DFT results

Formula	Space group	Method	Result
Ta$_5$GaSn$_2$	I4/mcm, No. 140	DFT-r2SCAN	5d-projected local density of states at the Fermi level per eV per tantalum atom 0.77; 4s-projected local density of states at the Fermi level per eV per gallium atom 0.008; 4p-projected local density of states at the Fermi level per eV per gallium atom 0.12; 5s-projected local density of states at the Fermi level per eV per tin atom 0.014; 5p-projected local density of states at the Fermi level per eV per tin atom 0.12
V2RuN	P63/mmc	DFT-r2SCAN	3d-projected local density of states at the Fermi level per eV per vanadium atom 0.71; 4d-projected local density of states at the Fermi level per eV per ruthenium atom 0.70; 2p-projected local density of states at the Fermi level per eV per nitrogen atom 0.045
Nb$_5$Se$_8$	P6$_3$/mmc, No. 194	DFT-r2SCAN	4d-projected local density of states at the Fermi level per eV per niobium atom 0.68; 4p-projected local density of states at the Fermi level per eV per selenium atom 0.10
CaPd2Sb	Pnma	DFT-r2SCAN	3d-projected local density of states at the Fermi level per eV per calcium atom 0.18; 4d-projected local density of states at the Fermi level per eV per palladium atom 0.20; 5s-projected local density of states at the Fermi level per eV per antimony atom 0.025; 5p-projected local density of states at the Fermi level per eV per antimony atom 0.40
Y$_3$Ni$_2$Ge$_3$	Cmcm, No. 63	DFT-r2SCAN	4d-projected local density of states at the Fermi level per eV per yttrium atom 0.35; 3d-projected local density of states at the Fermi level per eV per nickel atom 0.33; 4s-projected local density of states at the Fermi level per eV per germanium atom 0.012; 4p-projected local density of states at the Fermi level per eV per germanium atom 0.19
Mo$_2$Co$_3$Ir$_3$	Amm2, No. 38	DFT-r2SCAN	4d-projected local density of states at the Fermi level per eV per molybdenum atom 0.65; 3d-projected local density of states at the Fermi level per eV per cobalt atom 0.60; 5d-projected local density of states at the Fermi level per eV per iridium atom 0.43
CuAg12Au3	P4/mmm	DFT-r2SCAN	3d-projected local density of states at the Fermi level per eV per copper atom 0.080; 4d-projected local density of states at the Fermi level per eV per silver atom 0.041; 5d-projected local density of states at the Fermi level per eV per gold atom 0.062
Ba$_2$CuAu$_3$Sn$_4$	P$\bar{4}$m2, No. 115	DFT-r2SCAN	5d-projected local density of states at the Fermi level per eV per barium atom 0.42; 3d-projected local density of states at the Fermi level per eV per copper atom 0.13; 5d-projected local density of states at the Fermi level per eV per gold atom 0.10; 5s-projected local density of states at the Fermi level per eV per tin atom 0.064; 5p-projected local density of states at the Fermi level per eV per tin atom 0.51
SnS	P63mc	r2SCAN+rVV10	5s-projected local density of states at the Fermi level per eV per tin atom 0.009; 5p-projected local density of states at the Fermi level per eV per tin atom 0.015; 3p-projected local density of states at the Fermi level per eV per sulfur atom 0.020
Ti$_2$GaAl$_2$	P4/m, No. 83	DFT-r2SCAN	3d-projected local density of states at the Fermi level per eV per titanium atom 1.02; 4s-projected local density of states at the Fermi level per eV per gallium atom 0.021; 4p-projected local density of states at the Fermi level per eV per gallium atom 0.21; 3p-projected local density of states at the Fermi level per eV per aluminum atom 0.15
Y$_5$RhIr$_4$	P4/mmm, No. 123	DFT-r2SCAN	4d-projected local density of states at the Fermi level per eV per yttrium atom 0.14; 4d-projected local density of states at the Fermi level per eV per rhodium atom 0.27; 5d-projected local density of states at the Fermi level per eV per iridium atom 0.30
Ba2 S5 Sb1 Sn1	Cmc21	r2SCAN+rVV10	5d-projected local density of states at the Fermi level per eV per barium atom 0.068; 5s-projected local density of states at the Fermi level per eV per tin atom 0.15; 5p-projected local density of states at the Fermi level per eV per tin atom 0.079; 5s-projected local density of states at the Fermi level per eV per antimony atom 0.005; 5p-projected local density of states at the Fermi level per eV per antimony atom 0.70; 3p-projected local density of states at the Fermi level per eV per sulfur atom 0.10
Au8Sn3Bi3	C2/m	DFT-r2SCAN	5d-projected local density of states at the Fermi level per eV per gold atom 0.095; 5s-projected local density of states at the Fermi level per eV per tin atom 0.083; 5p-projected local density of states at the Fermi level per eV per tin atom 0.54; 6s-projected local density of states at the Fermi level per eV per bismuth atom 0.018; 6p-projected local density of states at the Fermi level per eV per bismuth atom 0.58
Zn$_3$Ga	I4/mmm, No. 139	DFT-r2SCAN	3d-projected local density of states at the Fermi level per eV per zinc atom 0.010; 4s-projected local density of states at the Fermi level per eV per gallium atom 0.071; 4p-projected local density of states at the Fermi level per eV per gallium atom 0.37
Zr$_2$PS	R3m, No. 160	DFT-r2SCAN	4d-projected local density of states at the Fermi level per eV per zirconium atom 1.12; 3p-projected local density of states at the Fermi level per eV per phosphorus atom 0.14; 3p-projected local density of states at the Fermi level per eV per sulfur atom 0.086
BaLa$_5$Te$_6$	C2/m, No. 12	r2SCAN+rVV10	5d-projected local density of states at the Fermi level per eV per barium atom 0.49; 5d-projected local density of states at the Fermi level per eV per lanthanum atom 0.96; 4f-projected local density of states at the Fermi level per eV per lanthanum atom 0.22; 5s-projected local density of states at the Fermi level per eV per tellurium atom 0.004; 5p-projected local density of states at the Fermi level per eV per tellurium atom 0.065
Pr$_4$Mn$_2$As$_5$	P$\bar{3}$m1, No. 164	DFT-r2SCAN	5d-projected local density of states at the Fermi level per eV per praseodymium atom 0.37; 3d-projected local density of states at the Fermi level per eV per manganese atom 0.44; 4s-projected local density of states at the Fermi level per eV per arsenic atom 0.001; 4p-projected local density of states at the Fermi level per eV per arsenic atom 0.064
Zr$_4$GaC$_2$Sb	P$\bar{6}$m2, No. 187	DFT-r2SCAN	4d-projected local density of states at the Fermi level per eV per zirconium atom 0.50; 4s-projected local density of states at the Fermi level per eV per gallium atom 0.019; 4p-projected local density of states at the Fermi level per eV per gallium atom 0.21; 2p-projected local density of states at the Fermi level per eV per carbon atom 0.071; 5s-projected local density of states at the Fermi level per eV per antimony atom 0.024; 5p-projected local density of states at the Fermi level per eV per antimony atom 0.57
Ti6IrZn5	Cmmm	DFT-r2SCAN	3d-projected local density of states at the Fermi level per eV per titanium atom 0.96; 5d-projected local density of states at the Fermi level per eV per iridium atom 0.32; 3d-projected local density of states at the Fermi level per eV per zinc atom 0.013
Tl3MnSn2Se6	C2/m	r2SCAN+rVV10	6s-projected local density of states at the Fermi level per eV per thallium atom 0.021; 6p-projected local density of states at the Fermi level per eV per thallium atom 0.16; 3d-projected local density of states at the Fermi level per eV per manganese atom 0.15; 5s-projected local density of states at the Fermi level per eV per tin atom 0.34; 5p-projected local density of states at the Fermi level per eV per tin atom 0.018; 4p-projected local density of states at the Fermi level per eV per selenium atom 0.22
Ti$_3$Ni$_2$Ga$_3$	P$\bar{6}$2m, No. 189	DFT-r2SCAN	3d-projected local density of states at the Fermi level per eV per titanium atom 1.04; 3d-projected local density of states at the Fermi level per eV per nickel atom 0.53; 4s-projected local density of states at the Fermi level per eV per gallium atom 0.028; 4p-projected local density of states at the Fermi level per eV per gallium atom 0.17
Sc3Ni2IrSn3	P-62m	DFT-r2SCAN	3d-projected local density of states at the Fermi level per eV per scandium atom 0.54; 3d-projected local density of states at the Fermi level per eV per nickel atom 0.31; 5d-projected local density of states at the Fermi level per eV per iridium atom 0.21; 5s-projected local density of states at the Fermi level per eV per tin atom 0.008; 5p-projected local density of states at the Fermi level per eV per tin atom 0.24
NiIr$_6$Ga$_5$	Immm, No. 71	DFT-r2SCAN	3d-projected local density of states at the Fermi level per eV per nickel atom 1.38; 5d-projected local density of states at the Fermi level per eV per iridium atom 0.32; 4s-projected local density of states at the Fermi level per eV per gallium atom 0.013; 4p-projected local density of states at the Fermi level per eV per gallium atom 0.045
Sc$_4$PtCu$_3$	P4/mmm, No. 123	DFT-r2SCAN	3d-projected local density of states at the Fermi level per eV per scandium atom 0.77; 5d-projected local density of states at the Fermi level per eV per platinum atom 0.18; 3d-projected local density of states at the Fermi level per eV per copper atom 0.12